Simulation summary

With SCAN+rVV10, we obtain for Hf3PbO8 [Immm, orthorhombic] (remark: doubtful: the cell and its end members may not have kept one structure) an energy of mixing ΔE_mix (reference states: PbO2 and HfO2, both in space group P42/mnm) of 23.27 meV/atom.